InGaZnO4 in the amorphous state, O atom (bonded to 2 In and 1 Zn; 3.68 Å from the defect) at an O vacancy (charge 0; the missing O was bonded to 3 In; nearest metals In at 1.7 Å, In at 1.8 Å, In at 2.1 Å, Zn at 3.1 Å and In at 3.2 Å); r²SCAN (remark: such values missed their lab check; a learned potential made the glass); ¹⁷O quadrupole coupling C_Q (eQV_zz/h) 3.51 MHz; asymmetry parameter η of the electric field gradient tensor 0.10